Computed values

Crystal  System  Theory  Result
clean copper (111) surface  reaction B2H6 → H* + B2H5* (dissociative adsorption), periodic surface cell, 0.88 nm²  r2SCAN+rVV10  TS bond length of the B–H bond that is cleaved 1.59 Å; lower bound on the imaginary frequency of the transition state 600 cm-1
clean (100) surface of TiN  reaction HBpin → B(pin)* + H* (HBpin = pinacolborane), simulation cell cross-section 1.16 nm²  r2SCAN+rVV10  dTS(B–H) of the bond cleaved in the reaction 3.59 Å; lower bound on the imaginary frequency of the transition state 414 cm-1